First-principles data

At the r2SCAN+rVV10 level, ZnPS3 on phosphorene shows an E_bind of 15.9 meV/Å^2, a vdW gap width of 3.52 Å and a dipole-induced potential step at the interface of -0.0705 eV.